Computed values

* hcp Pt: r²SCAN electric field gradient Vzz at Pt -4.92 ×10²¹ V/m², ηQ(Pt) 0.00
* BiOF(001) (P4/nmm)/CuBr(100) (F-43m) heterointerface: r2SCAN+rVV10 with HSE06 band edges (remark: this method missed its lab check) ΔEc (BiOF relative to CuBr) -0.17 eV
* Ti2MnSi2 (P4/mbm): r2SCAN + SOC orbital moment per Ti atom (M ∥ c) -0.012 μ_B, orbital moment per Mn atom (M ∥ c) 0.011 μ_B, Ti orbital moment for magnetization along the a axis -0.009 μ_B, Mn orbital moment for magnetization along the a axis 0.013 μ_B
* Bi2Te3 on SnS2: r2SCAN+rVV10 interfacial dipole step ΔV -0.133 eV
* TaMnRu2 (P4/mmm): r2SCAN + SOC orbital moment per Mn atom (M ∥ c) 0.024 μ_B, Mn orbital moment for magnetization along the a axis 0.027 μ_B
* monoclinic MnOF2 (P2_1/c): r2SCAN+U electron effective mass me* along the a direction 1.7 m₀, effective electron mass in the b direction 11 m₀
* hexagonal NiPt5 intermetallic (P-62m): r2SCAN + SOC anisotropy constant K -6.95 MJ/m³, magnetic anisotropy energy (MAE) -3.9 meV per magnetic atom
* ScAuZn (P-6m2): r²SCAN electric field gradient Vzz at Au 36.7 ×10²¹ V/m², ηQ(Au) 0.00
* tetragonal NiRuRhPt intermetallic (I-4m2): r²SCAN magnitude of the Ru quadrupole coupling constant 6.81 MHz, highest pure quadrupole resonance frequency of ruthenium 2.04 MHz, electric field gradient Vzz at Pt 1.99 ×10²¹ V/m², ηQ(Pt) 0.07
* monoclinic CaCoP4O12 (C2/c), at 300 K: r2SCAN+U lattice thermal conductivity κL in the a direction 1.8 W/(m·K), κph ∥ b 2.4 W/(m·K), κL along c 1.8 W/(m·K)
* monoclinic Ni3Se4O10Cl2 (C2/m), at 300 K: r2SCAN+U median phonon lifetime (heat-carrying modes) 4.1 ps
* tetragonal Cs2OsO2Cl4 (I4/mmm): r2SCAN+rVV10 magnitude of the Os quadrupole coupling constant 1351 MHz, highest pure quadrupole resonance frequency of osmium 676 MHz
* Nb4Ru5Ir4 (I4/m), 193Ir Mössbauer spectrum: r²SCAN Mössbauer quadrupole splitting of iridium -0.21 mm/s, electric field gradient Vzz at Ir -1.33 ×10²¹ V/m², ηQ(Ir) 0.48
* MgAl2Se4 (R-3m): HSE06 + SOC ratio of a-axis electrical conductivity to relaxation time at 900 K without doping 3.7e-05 ×10¹⁸ per Ω m s, intrinsic electrical conductivity in the c direction divided by the relaxation time at 900 K 1.3e-05 ×10¹⁸ per Ω m s
* tetragonal La2ZrIrP2O2 (P-4m2): r²SCAN electric field gradient Vzz at Ir 15.6 ×10²¹ V/m², ηQ(Ir) 0.00, magnitude of the Ir quadrupole coupling constant 309 MHz, highest pure quadrupole resonance frequency of iridium 154 MHz
* monoclinic CsTh2(PO4)3 (C2/c), mobile holes (h⁺): HSE06 + SOC maximum S²σ/τ at 600 K 9.7 ×10¹⁰ W/(m K² s), maximum S²σ/τ at 900 K 11 ×10¹⁰ W/(m K² s)
* orthorhombic La(CO3)(OH) (P2_12_12_1): r²SCAN √⟨u_a²⟩ of C at 298 K 0.074 Å, rms displacement of C along the b axis at 298 K 0.090 Å, root mean square atomic displacement (C, ∥ c, 298 K) 0.092 Å, √⟨u_a²⟩ of O at 298 K 0.105 Å, rms displacement of O along the b axis at 298 K 0.114 Å, root mean square atomic displacement (O, ∥ c, 298 K) 0.107 Å
* orthorhombic Sc2NiIrIn4 intermetallic (Amm2): r²SCAN electric field gradient Vzz at Ir 6.80 ×10²¹ V/m², ηQ(Ir) 0.28
* orthorhombic ZnCoPu2O8 (zinc cobalt plutonium oxide) (Cmmm): r2SCAN+U shifted to the HSE06 gap index of refraction n for 589 nm light 2.85
* orthorhombic MgFeScO4 (magnesium iron scandium oxide) (Imma): r2SCAN + SOC Fe orbital moment for magnetization along the a axis 0.016 μ_B, orbital moment per Fe atom (M ∥ c) 0.015 μ_B
* Ti–Ta–B glass (51 at.% Ti, 11 at.% Ta and 38 at.% B): r²SCAN (remark: a learned potential made the glass; the density missed its lab check) mean coordination by solid-angle shells 11.347, mean bond length by solid-angle shells 2.613 Å
* tetragonal Pt5AuZn4 intermetallic (P4/mmm), 197Au Mössbauer parameters: r²SCAN Mössbauer quadrupole splitting of gold -0.21 mm/s, electric field gradient Vzz at Au -2.02 ×10²¹ V/m², ηQ(Au) 0.00
* amorphous As–Te–Se (16 at.% As, 58 at.% Te and 26 at.% Se): r2SCAN with HSE06's shift computed Tauc gap energy ET 0.827 eV, real part of the refractive index at 1550 nm 3.926
* a-Nb2Si2O9 in contact with GaN: r2SCAN with hybrid band edges (remark: a learned potential made the glass; this method failed a lab check: barrier for electrons) ΔEc (Nb2Si2O9 relative to GaN) 1.172 eV